Calculated properties

| crystal | space group | functional | remark | effective mass of electrons [m0] |
|---|---|---|---|---|
| Mg6GeO8 | Fm-3m | TASK | - | 0.44 |
| SnZn<sub>3</sub>TeSe<sub>3</sub> | Pm | DFT (r2SCAN) | - | 0.31 |
| Rb<sub>2</sub>InScS<sub>4</sub> | P-3m1 | optB86b-vdW | - | 0.90 |
| CsRb<sub>5</sub>Au<sub>2</sub>Br<sub>4</sub> | C2/m | DFT (r2SCAN) | doubtful | 0.98 |
| YSc<sub>2</sub>In<sub>3</sub>TeS<sub>5</sub> | Cm | DFT (r2SCAN) | - | 0.72 |
| GaAl2PAs2 | I-4m2 | DFT-LDA | doubtful | 0.16 |
| Zr2Pt2GaAs | I-42d | DFT (r2SCAN) | doubtful | 0.74 |
| MnZrF<sub>6</sub> | R-3 | DFT (PBEsol) | doubtful | 1.73 |
| Cd<sub>3</sub>Be<sub>3</sub>S<sub>2</sub>Se<sub>4</sub> | P3m1 | r²SCAN+D3(BJ)-ATM | - | 0.22 |
| SbAsO<sub>4</sub> | I4<sub>1</sub>md | MS-B86bl | - | 0.68 |
| Ac3LuO6 | Cm | hybrid DFT (HSE06) | - | 0.35 |
| NiCr2SnO6 | R3 | HISS | doubtful | 1.64 |
| AsSeI | P2<sub>1</sub>/m | HSE06+D3(BJ) | - | 0.21 |
| Li<sub>2</sub>HgSiTe<sub>4</sub> | I-42m | hybrid DFT (HSE06) | - | 0.16 |
| SrCaLi<sub>2</sub>P<sub>2</sub> | P-3m1 | DFT (r2SCAN) | - | 0.49 |
| HgBe<sub>4</sub>STe<sub>4</sub> | R3m | HSEsol | - | 0.47 |